Simulation summary

compound & case & theory & remark & log10 of the site-normalised net rate (s⁻¹) at 150 °C, parallel reactions not considered & log10 of the site-normalised net rate (s⁻¹) at 250 °C, parallel reactions not considered & log10 of the site-normalised net rate (s⁻¹) at 350 °C, parallel reactions not considered & log10 of the site-normalised net rate (s⁻¹) at 450 °C, parallel reactions not considered \\
\hline
amorphous SiO$_{2}$ with 4.1 Si-CH$_{3}$ groups/nm² & reaction Ru(tmm)(CO)3 → Ru(tmm)(CO)2* + CO (Ru(tmm)(CO)3 = tricarbonyl(trimethylenemethane)ruthenium), 1.45 nm² supercell, gas pressure 10 Pa & transition-state theory on r2SCAN+rVV10 & this method missed its lab check on sticking probabilities; may include the release of crowding strain; one patch of a glass that a learned potential made; the saddle may be that of another motion; the slab may have a lower form & -15.2 & -12.0 & -9.7 & -8.1 \\